Within HSE06-D3(BJ)//r2SCAN+rVV10, the reaction SiH3Me → SiH2Me* + H* (opening one of the surface's Si-O bonds; SiH3Me = methylsilane) on amorphous SiO₂ after drying, with exposed, strained Si and a free OH coverage of 1.4 per nm² (slab cell with a surface area of 1.45 nm²) (remark: r2SCAN+rVV10 missed its lab check on barriers; one patch of a glass that a learned potential made; the slab has a lower form) is found to have an activation barrier (from the adsorbed state) of 0.30 eV and a transition-state energy (relative to the separated reactants) of -0.23 eV.
Within HSE06-D3(BJ)//r2SCAN+rVV10, the reaction SbH3(g) → SbH2* + H* (dissociative adsorption) at the two atoms of one dimer (bare Si and bare Si) on unpassivated, adsorbate-free Si(001) surface, 2×1 (lateral cell area of 2.36 nm²) (remark: r2SCAN+rVV10 missed its lab check on barriers; a lower path may exist) is found to have an activation barrier (from the adsorbed state) of 0.59 eV, a transition-state energy (relative to the separated reactants) of -0.62 eV and a reverse barrier of 2.19 eV.
The reaction C4H11O3Si* + H* → C4H10 + H2O3Si* at a full inhibitor layer of butyltrihydroxysilane (bound by Si(nBu)(OH)3 + NH2* → SiC4H11O3* + NH3; 3.4 per nm²) on a-Si₃N₄ slab terminated by NH₂ (4.3 nm⁻²) and NH (4.3 nm⁻²) (slab cell with a surface area of 1.16 nm²) was studied in rev-vdW-DF2//r2SCAN+rVV10 (remark: r2SCAN+rVV10 missed its lab check on layers' densities and losses; its edge-sharing tetrahedra may be unusually reactive; one patch of a glass that a learned potential made; the slab has a lower form), where its activation barrier equals 3.06 eV, its reaction energy (to the adsorbed products) equals -0.14 eV, its reaction energy (to the separated products) equals 0.13 eV and its desorption energy of the gaseous product equals 0.27 eV.
The etch step F2(g) → F (on a further Si) + F (on the site's own Si and its neighbour Ge), with the surface's Si-Ge parted (the first reaction of F2 near the Si-Si back bond of (*Ge)(*GeF)(*Si)SiF) on (100) surface of Si₀.₅Ge₀.₅ in the 2×1 reconstruction with one F at each end of every dimer (at a site with one Si that starts bonded to F at 1.59, Si at 2.35, Ge at 2.39 and Ge at 2.47 Å, 1.22 nm² cell) was studied in HSE06-D3(BJ)//r2SCAN+rVV10 (remark: r2SCAN+rVV10 missed its lab check on barriers; another bond may react more easily; one random arrangement of the alloy; the saddle may be that of another motion), where its activation barrier (from the adsorbed state) equals -0.07 eV, its transition-state energy (relative to the separated reactants) equals -0.04 eV, its reverse barrier equals 6.43 eV and its overall barrier (largest rise from any state to a later one) equals 0.02 eV.